F hopping between interstitial positions in VSi2 (vanadium disilicide) in P6222, no. 180 was studied in PBEsol on rescaled r2SCAN geometries (remark: not checked against measurements; reaching this path from the most stable site may cost more), where its classical energy barrier to three-dimensional migration (no ZPE) equals 0.54 eV and its 3D diffusion barrier with r2SCAN zero-point correction equals 0.52 eV.